Task: estimate the r2SCAN result for a thin film exposing the (11-20) face of intermetallic AgAl3 (about 10 Å thick, with magnesium in place of the outermost silver) (remark: doubtful).
Answer: density of states within about 0.2 eV of the Fermi energy 0.433 states/eV per atom

Q: What does r2SCAN+rVV10 give for a free-standing 2D crystal of CdCl2-type CoCl2 (1L)?
A: The energy of cleavage is 0.23 J m-2.

Q: What does PW91 give for cubic elpasolite Rb2KCrF6(110) (12.7 Å thin film)?
A: The E_vac − E_CBM is 2.01 eV.

Q: What does PBEsol give for a neutral O_i center in HfGeO4 (I41/a, No. 88) (24 atoms per supercell)?
A: The maximum host-atom displacement is 0.555 angstrom.

Task: estimate the r2SCAN result for Zn3CdTe2Se2 (Fmm2).
Answer: bulk elastic modulus 53 GPa

Q: What does HSE06+D3(BJ)-ATM give for the (001) surface of tungsten molybdenum silicide (W2MoSi6) (C222, No. 21) (6.6 Å thin film)?
A: The work function Φ is 4.38 eV.

Q: What does PBE give for Ge substituting for Ga in ScGaAl2O6 (R3) (1 in 4) (remark: doubtful: it includes the strain energy of another functional's geometry)?
A: The substitutional energy is 2.47 eV.

Q: What does vdW-DF-cx give for NiFe (P-6m2)?
A: The total magnetic moment per atom is 1.57 Bohr magnetons per atom.
Measurements on Fe0.5Ni0.5 (alloy, Fm-3m) find a saturation moment per atom of 1.56 μB (single crystal, 300 K, disordered, volume magnetization).

Task: estimate the TPSS result for a neutral Vac_Bi center (site 2 of 3) in a sheet of Bi3SbSe6 (20 atoms per supercell) (remark: doubtful).
Answer: work function Φ 6.10 eV

Q: What does HSE06 give for cubic Ag2O(111) (10.9 Å thin film)?
A: The VBM depth below vacuum is 5.73 eV.

Task: estimate the PBE+D3(BJ) result for MoVS2Te2 (P3m1).
Answer: density of states within about 0.4 eV of the Fermi energy 0.346 states/eV per atom, spin polarisation near the Fermi level -24.76 % and maximum spin magnetic moment on a single atom 0.675 Bohr magnetons

Q: What does HSE06 give for the (11-20) surface of scandium aluminum nitride (ScAlN2) (P3m1, No. 156) (6.7 Å thin film)?
A: The calculated min. direct gap is 3.212 eV.

Q: What does PBE+D3(BJ) give for a free-standing 2D crystal of cadmium chloride (CdCl2) (R-3m, No. 166) (1L)?
A: The mean nearest-neighbour (NN) spacing is 2.661 angstrom, the distance between the outermost atomic planes is 2.916 angstrom and the a-axis length is 3.855 angstrom.

Q: What does vdW-DF give for a neutral Vac_Ta center (site 1 of 2) in 6R-TaS2 (S-rich environment, 24 atoms per supercell) (remark: doubtful: it includes the strain energy of another functional's geometry)?
A: The formation energy is 0.27 eV.

Q: What does PBEsol give for tungsten vanadium oxide (W3VO8) (Cm, No. 8)?
A: The mean atomic volume is 11.7 Å³/atom.

Task: estimate the PBE result for Sn2CGe (R3m, No. 160) (remark: doubtful: it includes the strain energy of another functional's geometry).
Answer: enthalpy of formation 0.66 eV atom⁻¹